Compound & Symmetry & Case & Theory & Remark & Energy of substitution [eV] \\
\hline
Ba$_2$IrO$_4$ & I4/mmm, No. 139 & point defect Sn$_{Ir}$, 1 out of 5 & r²SCAN+SOC & - & -3.24 \\
Sc$_6$GeS$_5$ & C2/m, No. 12 & point defect P$_{S}$ (site 3 of 3), 1 out of 20 & HSE06 & - & 0.31 \\
Hf$_3$ZrS$_3$Se$_5$ & P1, No. 1 & point defect I$_{Se}$ (site 1 of 5), 1 out of 10 & rev-vdW-DF2 & - & 0.20 \\
Rb$_2$Ag$_2$ZrS$_2$Se$_2$ & C2, No. 5 & point defect Ti$_{Zr}$, 1 out of 4 & PBEsol & - & 0.34 \\
MgCd$_2$Se$_3$ & Cm, No. 8 & point defect P$_{Se}$ (site 2 of 6), 1 out of 12 & r2SCAN & - & 2.49 \\
PtTiNb2S8 & P3m1 & W substituting for Nb (site 2 of 2), 1 in 8 & rev-vdW-DF2 & doubtful: it includes the strain energy of another functional's geometry & 1.62 \\
Cd$_2$Hg$_2$ZnS$_5$ & F222, No. 22 & point defect Ga$_{Hg}$, 1 out of 6 & TM & doubtful: it includes the strain energy of another functional's geometry & -0.52 \\
K$_2$CuNbS$_4$ & Fddd, No. 70 & point defect Zn$_{Cu}$, 1 out of 4 & r2SCAN & - & 0.91 \\
Sc$_2$RuBi & P4/mmm, No. 123 & point defect Hf$_{Sc}$, 1 out of 16 & MACE-MPA-0 (machine-learned potential) & - & 0.35 \\
Sc$_4$SbTe$_3$ & C2/m, No. 12 & point defect I$_{Te}$ (site 1 of 2), 1 out of 18 & PET-OMat-S (machine-learned potential) & - & 1.03 \\
ScZr$_3$Pd$_{12}$ & P4/mmm, No. 123 & point defect Co$_{Pd}$ (site 4 of 5), 1 out of 24 & PET-OMat-S (machine-learned potential) & - & 1.23 \\
RbKAuAs & Ama2, No. 40 & point defect Zn$_{Au}$, 1 out of 8 & N12 & doubtful: it includes the strain energy of another functional's geometry & 1.11 \\
ZrGe$_2$N$_4$ & R3m, No. 160 & point defect In$_{Ge}$ (3-fold site), 1 out of 8 & PET-OMat-S (machine-learned potential) & - & 1.07 \\
hexagonal Sb$_2$Te & - & point defect Br$_{Te}$ (3-fold site), 1 out of 12 & LDA & doubtful: it includes the strain energy of another functional's geometry & -0.38 \\
Ag2SnTe3 & Fdd2 & Bi substituting for Te (site 1 of 3), 1 in 12 & optB88-vdW & doubtful: it includes the strain energy of another functional's geometry & 0.53 \\
Ca2TaPt3Si4 & C222 & Ni substituting for Pt (4-fold site), 1 in 9 & vdW-DF2 & - & 0.97 \\